tetragonal ZnHfN₂ [I4₁/amd], (0 0 1) surface plane, outermost layer N, subsurface ZnHf by r2SCAN => outer atoms move out from slab middle (N) 0.03 Å
trigonal HfNb₂C₃ [P3̄m1], (101̄1) surface plane, outermost layer a half-occupied layer of C, subsurface Nb, C and Hf by r2SCAN => outer atoms move out from slab middle (C) -0.10 Å
monoclinic Y₄Al₂O₉, (2 0 1̄) surface plane, outermost layer Y₄Al₂O₉, subsurface Y₄Al₂O₉ by r2SCAN => outer atoms move out from slab middle (Y) -0.19 Å
ZrTi2N [Cmmm], (010) surface, ending in Ti over ZrN by r2SCAN => outer atoms move out from slab middle (Ti) -0.05 Å